Computed values

Compound; System; Functional; Remark; Energy relative to the rutile phase [meV per formula unit]
anatase TiO2 with 1 Gd for Ti and 1 interstitial H in 16 formula units; lowest arrangement found, stress-free; r²SCAN+rVV10; "this method missed its lab check; the rutile cell can't hold a distortion that may lower it; these methods wrongly put other TiO2 phases below rutile"; 7.5